formula	case	functional	remark	net Al atom uptake per ALD cycle at 100 °C [atoms/nm²]	net Zr atom uptake per ALD cycle at 100 °C [atoms/nm²]
thermal ALD of ZrAl3 on Al-terminated D023-ZrAl3(110) from ZrCpCl3, then AlI3, then H2	doses: 10 Pa for 2 s then 100 Pa for 10 s then 100 Pa for 10 s, with 5 s purges	a mean-field microkinetic model on r²SCAN+rVV10//rev-vdW-DF2 (worse than guessing on published processes)	this model missed its lab check; the model has no sink for the precursor's carbon, so any that stays limits growth; saturation is unsure, as dense layers rebuild the surface; no growth of ZrAl3; that may be false, as this functional puts deposition too far uphill	-0.0076	0.00